Computed values

compound	space group	system	theory	remark	result
gaseous NiH(acac)	-	acac: acetylacetonate	ωB97M-V//ωB97X-D3(BJ)	-	multiplicity of the most stable spin state 3
(Zn, Hf)-codoped w-Al₀.₆₇Sc₀.₃₃N with Zn on 2.08% and Hf on 2.08% of cation sites	-	stress-free, Al₃₀Sc₁₆HfZnN₄₈ SQS supercell, one configuration	r²SCAN+rVV10	-	average QTAIM atomic charge of Al 2.49 e; average QTAIM atomic charge of Sc 1.88 e; average QTAIM atomic charge of Zn 1.07 e; average QTAIM atomic charge of Hf 2.35 e; average QTAIM atomic charge of N -2.26 e
amorphous oxide of In and Ga in the atomic ratio 1:5	-	O atom (bonded to 3 Ga at 1.80 to 1.95 Å), melt-quench model no. 2, without defects	LAK on r²SCAN geometries	such values missed their lab check; a learned potential made the glass	¹⁷O C_Q 4.42 MHz
the gas-phase dissociative electron attachment e⁻ + Zr(SiH3)Cl3 → Zr(SiH3)Cl2⁻ + Cl	-	-	ωB97M-V//ωB97X-D3(BJ)	not checked against measurements	thermochemical reaction threshold ΔE(0 K) 3.30 eV
the aqueous cleavage of the Ge-N bond of Ge(OH)3-NH2 (a cluster model of the oxidised surface of a nitride of Ge) by HF	-	3 further explicit waters, etchant at 1 mol/L, associative path	r²SCAN-D4/SMD//B3LYP-D4	this method missed its lab check; a structure keeps a stray imaginary mode	Gibbs free energy change ΔG on going from the separated reactants to the second TS (Ge–N scission) at 25 °C -11.7 kJ mol⁻¹
(0001)-oriented β-Si₃N₄ with surface concentrations of 6.0 × 10¹⁴ NH₂/cm² and 6.0 × 10¹⁴ NH/cm²	-	Cl atom (in Cl4Si2; bonded to Si; Cl-Si 2.17 Å) of the adsorbed product of the step N-H* + N-Si(SiCl3)Cl2* → (N)2Si(SiCl3)Cl* + HCl (earlier: Si2Cl6 binds at N-H and loses Cl as HCl; SiCl3 = trichlorosilyl), surface coverage 0.67 nm⁻²	HSE06 ΔSCF on r²SCAN+rVV10 geometries	not checked against measurements; the product may have lower forms	Cl 2p3/2 BE shift (reference: Cl attached to Si in Si₂Cl₆ vapor) -4.32 eV
dissociation of MoFCl⁻ into MoCl⁻ and F in the gas phase	-	-	ωB97M-V//ωB97X-D3(BJ)	not checked against measurements; a ground state's spin is unsure	dissociation energy at 0 K 5.82 eV
glassy Ga₂O₃	-	Ga atom (neighbours O at 1.85, 1.89, 1.95 and 2.02 Å; H at 1.64 Å; nearest metal Ga at 3.17 Å; 1.64 Å from the defect) at interstitial H (charge -1; as H on metal; nearest metals Ga at 1.6 Å, Ga at 1.7 Å, Ga at 2.5 Å, Ga at 2.6 Å and Ga at 3.2 Å)	LAK ΔSCF on r²SCAN geometries	not checked against measurements; a learned potential made the glass; usually not the lowest form at this charge; without the cell's charged background, about 0.2 eV higher per unit of positive charge	Ga 2p core-level shift (CLS) from the mean Ga binding energy in the pristine film -0.32 eV
N_O in amorphous In-Ga oxide (In:Ga = 2:1)	-	Fermi energy set to the CBM, with respect to ½N₂ and ½O₂	HSE	a learned potential made the glass; not checked against measurements, and a related check on crystals missed; a single hole may be bound too weakly	formation energy spread (1σ) over sites at charge 0 0.16 eV
amorphous oxide of In and Zn in the atomic ratio 1:1	-	O atom (bonded to 3 In and 1 Zn; 3.47 Å from the defect) at an O vacancy (charge +2; the missing O was bonded to 3 In and 1 Zn; nearest metals Zn at 2.1 Å, In at 2.2 Å, In at 2.5 Å, In at 2.7 Å and Zn at 3.4 Å)	r²SCAN	not checked against measurements; a learned potential made the glass; without the cell's charged background, about 0.2 eV higher per unit of positive charge; with the core hole its sign may differ	initial-state O 1s core-level binding energy shift relative to the O average in the defect-free film 0.00 eV; initial-state contribution to the O 1s binding energy shift, referenced to the same atom with no defect present -0.24 eV
the gas-phase silylation NbF5 + SiHCl3 → Nb(SiCl3)F4 + HF	-	-	CCSD(T)//ωB97X-D3(BJ)	not checked against measurements; its basis overbinds saddles with such heavy atoms, so the barrier is probably too low	ΔH‡ (298 K, singlet path, vs. separated reactants) 173.0 kJ mol⁻¹
reaction Al(hfac)(CH3)2* → Al(CH3)2* + hfac* on Rh(111)	-	hfac: hexafluoroacetylacetonate	RPBE//rev-vdW-DF2	a bond is so stretched that an adsorbate may be little more than its pieces; DFT didn't follow the whole path; the reactant is unbound in this method, so this means little	E_a from the adsorbed reactant 0.86 eV
TaH* + H* → Ta* + H₂* on TaSi₂ (101̄2), Si-terminated surface	-	-	RPBE//rev-vdW-DF2	this method puts whole depositions too far uphill; the surface itself rearranges	reaction energy relative to isolated adsorbed species, without coadsorbate interactions 0.56 eV
TiN(111), with a full layer of F in the places of the next N	-	-	PBEsol ΔSCF on r²SCAN+rVV10 geometries	its lab check passed, but had no case like this; an idealized termination	bulk N 1s BE (interior line, vs. E_F, calibrated to one measured peak) 397.43 eV
clean (111) surface of copper	-	reaction Hf(NMe2)4 → C8H23HfN4* + H* (by C-H scission; Hf(NMe2)4 = tetrakis(dimethylamido)hafnium) at a full inhibitor layer of hexanethiol (bound by HexSH → C6H13S* + ½ H2; 6.1 per nm²), cell footprint 1.48 nm²	rev-vdW-DF2//r²SCAN+rVV10	not checked against measurements; a surface atom is drawn up, over an unknown barrier; an inhibitor lifts off the surface, over an unknown barrier; from a constrained structure, not a true saddle; includes a rearrangement of the surface	E_TS relative to the separated reactants 3.32 eV; activation barrier relative to the adsorbed state 3.71 eV
B-Nb2O5	C2/c	interstitial Ti	r²SCAN	the spin is unsure; a lower state may be missing	unpaired-spin count for q = +4 0.0; unpaired-spin count for q = +3 1
an extra Ga atom in amorphous Ti37Al27C36	-	relaxed from the largest voids, mean over sites	r²SCAN	not checked against measurements; a learned potential made the glass	solution energy with bulk gallium as the reference state 0.37 eV
α-Co	-	vacancy-assisted diffusion of substitutional molybdenum on cobalt sites, path: the lowest for long-range travel	RPBE	-	migration barrier 0.90 eV
a-InGaZnO₄ (cooling rate 270 K/ps)	-	Zn atom (neighbours O at 1.91, 1.96, 2.00 and 2.08 Å; nearest metal Zn at 2.89 Å; 2.42 Å from the defect) at an O vacancy (charge +2; the missing O was bonded to 1 In, 1 Ga and 2 Zn; nearest metals In at 2.4 Å, Zn at 2.4 Å, Ga at 2.6 Å, Zn at 3.0 Å and Zn at 3.2 Å)	r²SCAN ΔSCF	not checked against measurements; a learned potential made the glass; without the cell's charged background, about 0.2 eV higher per unit of positive charge	Zn 2p core-level shift (CLS) from the mean Zn binding energy in the pristine film 0.28 eV
adsorbed IrI on Al/Ir-terminated IrAl(110)	-	-	r²SCAN+rVV10//rev-vdW-DF2	the same calculation in rev-vdW-DF2 missed its lab check	formation energy, ΔE_form, using solid Ir, HI gas and H₂ gas as references -0.31 eV
NiSi	Pnma	solute Ru atoms, rich conditions defined by equilibrium with the elemental solids or by vacancy formation energies falling to zero, other intermetallic or compound phases disregarded	r²SCAN	not checked against measurements	equilibrium interstitial diffusion activation energy Q in the Ni-rich limit, measured from its lowest-energy site 3.83 eV; equilibrium interstitial diffusion activation energy Q in the Si-rich limit, measured from its lowest-energy site 4.78 eV
Li	Fm-3m	-	LAK	not checked against measurements	S_F, summed over both spins 31.7 Å⁻²; Fermi velocity averaged over the Fermi surface 9.68 ×10⁵ m/s; N(E_F) 0.461 states/(eV atom)
dissociation of adsorbed Al(N(CH₃)₂)3 into adsorbed Al(N(CH₃)₂)2 and N(CH₃)₂ on Al/Rh-terminated RhAl(110)	-	-	RPBE//rev-vdW-DF2	this method puts whole depositions too far uphill	reaction energy relative to isolated adsorbed species, without coadsorbate interactions 0.06 eV
bare Ru(0001)	-	reaction Hf(NMe2)4 → C8H23HfN4* + H* (by C-H scission; Hf(NMe2)4 = tetrakis(dimethylamido)hafnium) at a full inhibitor layer of diethyl sulfide (bound by Et2S → C2H5S* + C2H5*; 2.5 per nm²), 1.57 nm² cell	r²SCAN+rVV10	the inhibitors move aside, over an unknown barrier	Bader atomic charge of the Ru atom taking part in the reaction, at the transition state 0.09 e; Bader atomic charge of the C atom taking part in the reaction, at the transition state 0.23 e; Bader atomic charge of the H atom taking part in the reaction, at the transition state -0.06 e
4H-SiC	-	Y_Si, 1×10²⁰ cm⁻³ defects of charge -1 on quasi-cubic Si sites of the 4H lattice, mean over crystal directions, ignoring scattering by free carriers	PBEsol (partly with r²SCAN force constants) + T-matrix and Boltzmann transport	the same calculation in r2SCAN missed its lab check on dopants that give free carriers; the defect's scattering is probably a little low; from a small supercell, whose images affect the defect strongly	phonon thermal conductivity at room temperature with mean free paths limited to 20 nm by boundary scattering 24.8 W/(m K); phonon thermal conductivity at room temperature with mean free paths limited to 100 nm by boundary scattering 51.6 W/(m K); phonon thermal conductivity at room temperature with mean free paths limited to 1000 nm by boundary scattering 80.6 W/(m K)
amorphous In-Ga-Zn oxide (In:Ga:Zn = 2:1:2)	-	O atom (bonded to 1 Ga and 2 Zn; 3.18 Å from the defect) at an O vacancy (charge 0; the missing O was bonded to 2 In and 2 Zn; nearest metals Zn at 1.8 Å, In at 1.9 Å, Zn at 2.2 Å, In at 2.5 Å and In at 2.9 Å)	HSE06 on r²SCAN geometries	such values missed their lab check; a learned potential made the glass; it may ionize in a larger cell	¹⁷O C_Q 4.48 MHz
B-doped rocksalt Al₀.₆₇Sc₀.₃₃N with 16.7% of the cation sites substituted	-	stress-free, Al₂₄Sc₁₆B₈N₄₈ SQS supercell, one configuration	GGA-PBEsol	not checked against measurements	a 4.239 Å
an isolated pair of neutral Ga and Sr atoms	-	lowest electronic state found, classical scattering by the repulsive part of the potential, by centre-of-mass energy	scalar-relativistic Hartree-Fock	not checked against measurements	transport cross section at 100 eV 4.42 Å²; transport cross section at 300 eV 2.60 Å²; transport cross section at 1000 eV 1.41 Å²; transport cross section at 3000 eV 0.745 Å²
the reaction BHN(C(CH3)(NCH3))(CH3)* → Me-amd* + BH* on Ni(111)	-	Me-amd: N,N'-dimethylacetamidinate	optB88-vdW//rev-vdW-DF2	not checked against measurements	reaction energy relative to isolated adsorbed species, without coadsorbate interactions 0.51 eV
freestanding (1̄11)-oriented monoclinic ZrO₂ (P21/c) thin film with a thickness of 5 cation layers	-	44 Å² surface cell, 6 H₂O added to each of the top and bottom faces	one-shot HSE06 on r²SCAN+rVV10 orbitals and geometries	this method missed its lab check; some molecules are loosely bound and turn easily; sensitive to the arrangement of H; the k-mesh can miss a band edge	ionization energy (IE) from the bulk VBM to the mean vacuum level of the two faces 7.03 eV
AlMe2Cl adsorbed on hydroxylated bixbyite Y2O3(111), with 3.1 bridging OH per nm²	-	not dissociated, surface concentration 0.52E14 cm-2	HSE06-D3//r²SCAN+rVV10	not checked against measurements; counts from the monomer, though the vapour can be largely dimers	adsorption energy (negative if bound) -3.55 eV
initially bare α-quartz SiO2(0001), closed by siloxane bridges, after adsorbing 2.8 HBr per nm²	-	1.44 nm² cell	r²SCAN+rVV10	a rebuilt layer, which a real surface needn't reach	Bader charge state (average net charge) of newly added H attached to 1 O 0.64 e; d_H-O (avg.), added H bound to 1 O 0.971 Å